Simulation summary

Cu3Sr, (11-20) slab, thickness of about 10 Å, with substitution of the outermost Cu by Ag by DFT-r2SCAN -> calculated E_gap 0.00 eV